Cu₃Ir₂Ni (space group No. 47)
functional: HSEsol
remark: without LO-TO splitting
highest-frequency Γ mode without LO–TO splitting: 248 cm-1

Al₃HfC₃Si (space group No. 160)
functional: GGA-PBEsol
electronic density of states near the Fermi level (within about 0.2 eV): 0.458 states/eV per atom

MgTe (magnesium telluride) (space group No. 136)
functional: GGA-PBEsol
calculated electronic band gap: 2.3 eV
measured: MgTe (phase not stated): band gap 3.49 eV

Cu₃AgCo₂ (space group No. 123)
functional: GGA-PBEsol
remark: doubtful: the cell is unstable against strain in DFT
c44: 85.64 GPa
Poisson's ratio νH in the Hill approximation: 0.346
polycrystalline P-wave velocity: 5.099 km/s
vt (polycrystal): 2.473 km/s
Debye temperature from elastic constants: 361.5 K

IrO2 (space group Pa-3), +3% biaxial strain in the (001) plane
functional: r²SCAN
electronic density of states near the Fermi level (within about 0.4 eV): 0.640 states/eV per atom
total energy per atom referenced to zero strain: 26.95 meV atom⁻¹
mean in-plane normal stress in the tension-positive convention: 14.52 GPa

Sb₂O₃ (antimony(III) oxide) (space group No. 12)
functional: r²SCAN+D3(BJ)
median ħω of optical transitions: 5.479 eV

Cr₂Na₄O₅ (space group No. 70)
functional: PBE+U
largest local magnetic moment (spin contribution): 2.880 μ_B

Li3MgAl4 (space group P-4m2), on the lattice of Li3MgIn4
functional: r²SCAN
electronic density of states near the Fermi level (within about 0.2 eV): 0.354 states/eV per atom

PSeCl (space group No. 11)
functional: vdW-DF2
calculated electronic band gap: 0.7 eV

V₃S₃Se₂Te (space group No. 156)
functional: r²SCAN+D3(BJ)
remark: doubtful: it includes the strain energy of another functional's geometry
formation enthalpy: -0.9 eV/atom

MnCu4In3 (space group P3m1)
functional: r²SCAN
formation enthalpy: 0.2 eV/atom

MoWP₂Sb₂ (space group No. 8), +1.2% (001) biaxial strain
functional: GGA-PBEsol
cell volume per atom: 18 Å³ per atom

MgPbSe₂ (space group No. 123)
functional: r²SCAN
density: 6.306 g cm⁻³
avg. NN distance rNN: 2.947 Å
unit-cell parameter a: 4.172 Å
unit cell dimension c: 5.893 Å
average nearest-neighbor distance at the 6-coordinate Mg site: 2.949 Å

Al₅Cu₂Ta (space group No. 139), at 6 GPa
functional: PET-OMAD-S (machine-learned potential)
bulk modulus: 148 GPa

V₂Si₂O₇ (space group No. 227)
functional: GGA-PBEsol
remark: doubtful
hole effective mass (harmonic mean over directions): 3.376 m_0

Ga₃Ni (space group No. 136)
functional: r²SCAN
electronic density of states near the Fermi level (within about 0.4 eV): 0.403 states/eV per atom

CuFeGe (space group No. 63)
functional: GGA-PBEsol
formation enthalpy: 0.0 eV/atom

fluorite-type nickel disilicide, +0.75% (001) biaxial strain
functional: GGA-PBEsol
electronic density of states near the Fermi level (within about 0.2 eV): 0.299 states/eV per atom
mean magnitude of the group velocity on the Fermi surface: 6.642 10⁵ m/s
total energy per atom referenced to zero strain: 0.506 meV atom⁻¹
mean in-plane normal stress in the tension-positive convention: 1.049 GPa

GaInPSb (space group No. 156)
functional: BEEF-vdW
G_VRH: 27.70 GPa
polycrystalline Young's modulus (Hill): 69.70 GPa
c11: 89.17 GPa
c12: 32.24 GPa
c13: 20.45 GPa
c33: 107.7 GPa

FrRb2Ag3Sb2 (space group R-3m)
functional: GGA-PBEsol
remark: doubtful
mean clamped-ion dielectric constant: 8.381
directionally averaged long-wavelength refractive index: 2.895

Ir₃FeV₂ (space group No. 65)
functional: GGA-PBEsol
net magnetic moment μ: 0.1 μ_B/atom

Fe₂Sr₂OSe₂F₂ (space group No. 139), NSP calculation
functional: BEEF-vdW
electronic density of states near the Fermi level (within about 0.2 eV): 1.151 states/eV per atom

Mg4Zn3CdSe8 (space group C2), +4.5% uniaxial strain along [001]
functional: HSE
longest Se–neighbour distance in the first coordination sphere: 2.653 Å
average strain perpendicular to the loading direction: -1.528 %

MgCd3Zn2Se6 (space group P3m1)
functional: GGA-PBEsol
remark: without LO-TO splitting
highest-frequency Γ mode without LO–TO splitting: 306 cm-1

WFeB2 (space group Pnma)
functional: GGA-PBEsol
electronic density of states near the Fermi level (within about 0.4 eV): 0.460 states/eV per atom

Au4Mg3 (space group Immm), on the lattice of Au4Ag3
functional: r²SCAN
avg. NN distance rNN: 2.849 Å
average nearest-neighbor distance at the 12-coordinate Mg site: 2.913 Å

Ba₂PBr (space group No. 166)
functional: rSCAN
cell volume per atom: 38 Å³ per atom

CdI2-type silicon disulfide, [0001], [11-20] shear strain component = +4.5%
functional: rev-vdW-DF2
remark: doubtful
hole effective mass (harmonic mean over directions): 0.618 m_0

Al₄SiC₄ (space group No. 186), at 4.5 GPa
functional: r²SCAN-L
effective mass of electrons: 0.34 m_0

Co₂LaSiN (space group No. 63)
functional: HSE
calculated electronic band gap: 0.0 eV

Pt3Se4 (space group C2/m)
functional: MACE-MPA-0 (machine-learned potential)
formation enthalpy: -0.2 eV/atom

In₃Li (space group No. 221)
functional: SevenNet-l3i5 (machine-learned potential)
polycrystalline P-wave velocity: 2.507 km/s
vt (polycrystal): 0.797 km/s
Debye temperature from elastic constants: 93.84 K